Calculated properties

a-InGaZnO4, O atom (neighbours Ga at 1.85 Å (which has 4 O), Ga at 1.89 Å (4 O), Zn at 1.93 Å (4 O)), defect-free, quenched sample 5, 1 eV broadening, energy scale calibrated to ZnO's measured peak by LAK with a full core hole on r²SCAN geometries (remark: such values missed their lab check; a learned potential made the glass) => onset of the O K-edge absorption (where the cross-section reaches 0.25 Mb) 532.63 eV, centroid of the O K-edge absorption (over 528 to 548 eV) 538.29 eV, peak energy of the O K-edge absorption (the only peak) 535.4 eV